First-principles data

When an N atom (in a molecule with no bond to the surface; bonded to 2 C and Mo; one of 4 alike) of intact adsorbed Mo(NMe2)4 on α-cristobalite SiO2(101) with 4.9 Q³ silanols/nm² (coverage 0.61 per nm²) is calculated with HSE06 ΔSCF on r²SCAN+rVV10 geometries (remark: its lab check passed, but had no case like this), the N 1s core ionization energy (relative to the vacuum level of the surface with no adsorbate, calibrated using one experimental peak) is 403.18 eV.

When an N atom (in H3N2; bonded to H and N, and to Ti of the surface) of the adsorbed product of the step N2H4 → NHNH2* + H* (N2H4 dissociates at a bond to H) on clean TiN(100) surface (coverage 0.86 per nm²) is calculated with RPBE ΔSCF on r²SCAN+rVV10 geometries (remark: its lab check passed, but had no case like this; the program warned about the relaxation's electronic state; the product may have lower forms), the N 1s core-level binding energy (CLBE, Fermi-level reference, aligned to one measured peak) is 398.18 eV and the N 1s core-level shift with respect to the substrate line is 0.96 eV.

When an added N atom (bonded to 1 H at 1.01 Å and 2 Si at 1.69 to 1.70 Å; 5.9 Å into the amorphous SiO2 from the other interface) at an O vacancy with added NH (charge 0; 6.3 Å into the amorphous SiO2 from the interface) in a stack of SiO2 on InGaZnO4 (both amorphous, model 2) is calculated with r²SCAN ΔSCF on HSE06 geometries (remark: atoms' shifts narrowly missed their lab check; one small model of the interface), the N 1s core-electron binding energy (CEBE) relative to Ev of amorphous InGaZnO4, after one-point calibration to experiment is 396.46 eV.

We ran r²SCAN ΔSCF on r²SCAN+rVV10 geometries on a surface N atom (bonded to 2 Si, and to Zr of the adsorbate; 0.2 Å below the adsorbate-free surface's top heavy atom; one of 3 alike) beside intact adsorbed Zr(NMe2)4 on bare β-Si3N4(0001) (coverage 0.67 per nm²) (remark: its lab check passed, but had no case like this; the surface is metastable, as it has a lower form; partly dissociated, with a bond stretched by over 18%) and found that its N 1s core ionization energy (relative to the vacuum level of the surface with no adsorbate, calibrated using one experimental peak) is 401.94 eV, its N 1s core-level shift with respect to the substrate line is -0.70 eV, its N 1s BE shift from the substrate line (initial-state part only) is -0.36 eV and its final-state term of ΔEB(N 1s) relative to the substrate peak is -0.34 eV.

We ran r²SCAN ΔSCF on r²SCAN+rVV10 geometries on an N atom (in C6H18N3Si; bonded to 2 C and Si) of reacted SiH(NMe2)3 (split into C6H18N3Si (on Pd) and H (on Pd)) on bare Pd(111) (coverage 0.95 per nm²) (remark: its lab check passed, but had no case like this; other products may be lower) and found that its N 1s core-level binding energy (CLBE, Fermi-level reference, aligned to one measured peak) is 398.25 eV.

When an N atom (in a molecule with no bond to the surface; bonded to 2 C) of intact adsorbed 1,2,4-triazole on hydroxylated α-Al2O3(0001), with 15.3 bridging OH per nm² (coverage 0.73 per nm²) is calculated with r²SCAN ΔSCF on r²SCAN+rVV10 geometries, the N 1s core ionization energy (relative to the vacuum level of the surface with no adsorbate, calibrated using one experimental peak) is 403.64 eV.

When an N atom (bonded to 2 H and N, and to Hf of the surface) of intact adsorbed N2H4 on hydroxylated m-HfO2(001) slab with 7.6 bridge-bonded OH per nm² of surface (coverage 0.95 per nm²) is calculated with HSE06 ΔSCF on r²SCAN+rVV10 geometries (remark: its lab check passed, but had no case like this), the N 1s core ionization energy (relative to the vacuum level of the surface with no adsorbate, calibrated using one experimental peak) is 406.37 eV.

When an N atom (in C6H14N; bonded to 2 C, and to 2 W of the surface) of the adsorbed product of the step SiH3(NiPr2) → SiH3* + NiPr2* on bare (110)-oriented tungsten surface (coverage 0.88 per nm²) is calculated with r²SCAN ΔSCF on r²SCAN+rVV10 geometries (remark: its lab check passed, but had no case like this; the product may have lower forms), the N 1s core-level binding energy (CLBE, Fermi-level reference, aligned to one measured peak) is 398.31 eV.